We ran PBEsol on AuCu2Li in I-4m2 (+0.8% biaxial strain in the (110) plane) and found that its mean atomic volume is 13.3 A^3/atom.
When CoSc2O in R-3m (-1% uniaxial strain along [0001]) is calculated with r2SCAN, the mean atomic volume is 13.5 A^3/atom.
When hexagonal Ni7Pt in #187 (biaxial ε∥ = -1.2%, (0001) plane) is calculated with MEAM (force field), the mean atomic volume is 11.3 A^3/atom.
When Sc3As2Se in P-3m1 is calculated with PET-OMat-S (machine-learned potential), the mean atomic volume is 20.7 A^3/atom.
We ran r2SCAN on cubic Ga4LaCa in #216 and found that its mean atomic volume is 21.0 A^3/atom.
When orthorhombic ordered SrNi2Mg1.5Zn1.5 in #65 is calculated with PBEsol, the mean atomic volume is 17.8 A^3/atom.
When tetragonal MoW4Nb3 in #123 (-3% axial strain in the [110] direction) is calculated with PET-OMat-S (machine-learned potential), the mean atomic volume is 16.7 A^3/atom.
When MoZn5 in P-62m is calculated with r2SCAN, the mean atomic volume is 14.2 A^3/atom.